Computed values

| compound | space group | method | result |
|---|---|---|---|
| tetragonal Na2CaSbH | P4/mmm | r2SCAN meta-GGA | distance between the nearest sodium and hydrogen atoms 2.32 Å; distance between the nearest calcium and hydrogen atoms 2.51 Å; distance between the nearest calcium and antimony atoms 3.28 Å |
| tetragonal ZrPd3In2 | P4/mmm | r2SCAN meta-GGA | distance between the nearest zirconium and palladium atoms 2.82 Å; distance between the nearest palladium and indium atoms 2.86 Å |
| triclinic Li2SrIrF8 | P-1 | r2SCAN meta-GGA | distance between the nearest lithium and fluorine atoms 1.83 Å; distance between the nearest iridium and fluorine atoms 1.91 Å; distance between the nearest strontium and fluorine atoms 2.48 Å |
| monoclinic AuScS2 | C2/m | r2SCAN meta-GGA | distance between the nearest gold and sulfur atoms 2.30 Å; distance between the nearest scandium and sulfur atoms 2.58 Å |
| tetragonal Hf2ZrNb | P4/mmm | r2SCAN meta-GGA | distance between the nearest hafnium and niobium atoms 2.92 Å; distance between the nearest hafnium and zirconium atoms 3.15 Å |
| trigonal LiRhTeO6 | P-31c | r2SCAN meta-GGA | distance between the nearest tellurium and oxygen atoms 1.94 Å; distance between the nearest rhodium and oxygen atoms 1.96 Å; distance between the nearest lithium and oxygen atoms 2.21 Å |
| Sr2Pd5Zn4 | Fmmm | r2SCAN meta-GGA | distance between the nearest palladium and zinc atoms 2.50 Å; distance between the nearest strontium and zinc atoms 3.28 Å |
| cubic CrZn7 | Fm-3m | r2SCAN meta-GGA | distance between the nearest chromium and zinc atoms 2.71 Å; first-neighbor distance r(Zn–Zn) 2.71 Å |
| VCrB4 | Immm | r2SCAN meta-GGA | first-neighbor distance r(B–B) 1.71 Å; distance between the nearest chromium and boron atoms 2.31 Å; distance between the nearest vanadium and boron atoms 2.31 Å |
| Ta4NbB6 | Cmmm | r2SCAN meta-GGA | first-neighbor distance r(B–B) 1.81 Å; distance between the nearest tantalum and boron atoms 2.36 Å; distance between the nearest niobium and boron atoms 2.45 Å |
| RbAgAuCl6 | P1 | r²SCAN+rVV10 | distance between the nearest gold and chlorine atoms 2.29 Å; distance between the nearest silver and chlorine atoms 2.38 Å; distance between the nearest rubidium and chlorine atoms 3.18 Å |
| Ti8Ni3Ru | P4/mmm | r2SCAN meta-GGA | distance between the nearest titanium and nickel atoms 2.61 Å; distance between the nearest titanium and ruthenium atoms 2.63 Å |
| cubic ScFe4P12 | Im-3 | r2SCAN meta-GGA | distance between the nearest iron and phosphorus atoms 2.22 Å; distance between the nearest scandium and phosphorus atoms 2.94 Å |
| tetragonal HfPt2Ag | I4/mmm | r2SCAN meta-GGA | distance between the nearest hafnium and platinum atoms 2.84 Å; distance between the nearest platinum and silver atoms 2.84 Å |
| hexagonal Hf4GaC2Bi | P-6m2 | r2SCAN meta-GGA | distance between the nearest hafnium and carbon atoms 2.27 Å; distance between the nearest hafnium and gallium atoms 2.94 Å; distance between the nearest hafnium and bismuth atoms 3.10 Å |
| tetragonal TlCuCoCl4 | I-4 | r²SCAN+U+rVV10 | distance between the nearest cobalt and chlorine atoms 2.30 Å; distance between the nearest copper and chlorine atoms 2.30 Å; distance between the nearest thallium and chlorine atoms 3.15 Å |
| Co3Al2B2 | Cmmm | r2SCAN meta-GGA | first-neighbor distance r(B–B) 1.76 Å; distance between the nearest cobalt and boron atoms 2.12 Å; distance between the nearest aluminum and boron atoms 2.29 Å; distance between the nearest cobalt and aluminum atoms 2.44 Å |
| cubic Ru2AlSb | Fm-3m | r2SCAN meta-GGA | distance between the nearest ruthenium and aluminum atoms 2.68 Å; distance between the nearest ruthenium and antimony atoms 2.68 Å |
| cubic TiTcPtGa | F-43m | r2SCAN meta-GGA | distance between the nearest technetium and gallium atoms 2.66 Å; distance between the nearest titanium and platinum atoms 2.66 Å; distance between the nearest titanium and technetium atoms 2.66 Å |
| rhombohedral Sr13Y6F43 | R3 | r2SCAN meta-GGA | distance between the nearest yttrium and fluorine atoms 2.24 Å; distance between the nearest strontium and fluorine atoms 2.44 Å |
| orthorhombic Sc2NiIrGa4 | Amm2 | r2SCAN meta-GGA | distance between the nearest nickel and gallium atoms 2.44 Å; distance between the nearest iridium and gallium atoms 2.53 Å; distance between the nearest scandium and nickel atoms 2.70 Å; distance between the nearest scandium and iridium atoms 2.75 Å |
| La4GaAl | C2/m | r2SCAN meta-GGA | first-neighbor distance r(La–La) 3.16 Å; distance between the nearest lanthanum and gallium atoms 3.26 Å; distance between the nearest lanthanum and aluminum atoms 3.30 Å |
| orthorhombic SrIn2Se4 | Cccm | r²SCAN+rVV10 | distance between the nearest indium and selenium atoms 2.56 Å; distance between the nearest strontium and selenium atoms 3.23 Å |
| monoclinic C8H14N18 | P21/c | r²SCAN+rVV10 | distance between the nearest hydrogen and nitrogen atoms 1.03 Å; distance between the nearest carbon and hydrogen atoms 1.08 Å; first-neighbor distance r(N–N) 1.26 Å; distance between the nearest carbon and nitrogen atoms 1.34 Å |
| triclinic Cu5Cl7 | P-1 | r2SCAN meta-GGA | distance between the nearest copper and chlorine atoms 2.23 Å |
| tetragonal ScCoIrB2 | I-4m2 | r2SCAN meta-GGA | first-neighbor distance r(B–B) 2.01 Å; distance between the nearest cobalt and boron atoms 2.14 Å; distance between the nearest iridium and boron atoms 2.14 Å; distance between the nearest scandium and boron atoms 2.75 Å |
| monoclinic AuSbP2F12 | P21/c | r²SCAN+rVV10 | distance between the nearest phosphorus and fluorine atoms 1.53 Å; distance between the nearest antimony and fluorine atoms 1.89 Å; distance between the nearest gold and phosphorus atoms 2.26 Å |
| CaNi2(VO)2(PO4)4 | Pmc21 | r²SCAN+U | distance between the nearest phosphorus and oxygen atoms 1.50 Å; distance between the nearest vanadium and oxygen atoms 1.66 Å; distance between the nearest nickel and oxygen atoms 1.94 Å; distance between the nearest calcium and oxygen atoms 2.25 Å |
| monoclinic ordered RaI1.5Br0.5 | C2/m | r²SCAN+rVV10 | distance between the nearest radium and bromine atoms 3.41 Å; distance between the nearest radium and iodine atoms 3.54 Å |
| Ba4In2Se2S5 | P4/mbm | r²SCAN+rVV10 | distance between the nearest indium and sulfur atoms 2.43 Å; distance between the nearest indium and selenium atoms 2.63 Å; distance between the nearest barium and sulfur atoms 3.07 Å |
| orthorhombic Rb2SrI3Br | Immm | r²SCAN+rVV10 | distance between the nearest strontium and bromine atoms 2.92 Å; distance between the nearest strontium and iodine atoms 3.13 Å; distance between the nearest rubidium and iodine atoms 3.55 Å |
| tetragonal YMg4Pt2 | P42/mnm | r2SCAN meta-GGA | distance between the nearest magnesium and platinum atoms 2.68 Å; distance between the nearest yttrium and platinum atoms 2.98 Å |